DFT results

Crystal; Space group; Theory; Mixing energy relative to Ga2AsN and Al2AsN in the P-4m2 structure [meV/atom]
Al3GaAs2N2; Fmm2; PET-OMat-S (machine-learned potential); -5.557